{"compound": "InCaGe", "space_group": "P6_3/mmc, hexagonal", "system": "neutral vacancy on the Ca sublattice (V_{Ca}) (next to 6 Ge), 36-atom supercell, elemental reference states", "method": "HSE", "remark": "doubtful: it includes the strain energy of another functional's geometry", "formation energy E_f [eV]": 2.45}
{"compound": "Ca2ZnO3", "space_group": "Immm", "system": "neutral Ca-on-Zn antisite, 30-atom cell, from the pure elements", "method": "SevenNet-l3i5 (machine-learned potential)", "formation energy E_f [eV]": -3.38}